Simulation summary

Calculations on a Zn atom (bonded to 4 O at 1.90 to 2.03 Å) in amorphous ternary oxide containing gallium and zinc in a mole ratio of 2 to 1 (pristine, quenched model 7) with LAK on r2SCAN geometries (remark: such values missed their lab check; a learned potential made the glass) yield a quadrupole coupling C_Q of ⁶⁷Zn of 24.8 MHz.